Simulation summary

[HSE06] B₈N₃P₄As [Pmm2], Ge_{B} defect (site 1 of 6), 1 in 32: theoretical largest energy gap near the Fermi level = 0.528 eV, theoretical electronic gap between occupied and empty levels = 0.528 eV, net magnetic moment of the simulation cell (spin only) = 1 μ_B, max. atomic spin moment m_s = 0.172 μ_B
[MVS] Hf2NbC3 [I4/mmm], (001) surface, 13.6 Å film: electron work function = 3.40 eV
[r2SCAN+SOC] Ca5Ag [C2/m], neutral Ag vacancy, 36-atom cell: average DOS within approximately ±0.4 eV of the Fermi level = 1.028 states/eV per atom
[vdW-DF2] Sc₂Pt₉Ni [P4/mmm], Ti_{Sc} defect, 1 in 4 (remark: doubtful): spin polarization ratio near the Fermi energy = -7.06 %, net magnetic moment of the simulation cell (spin only) = 1.357 μ_B, max. atomic spin moment m_s = 0.396 μ_B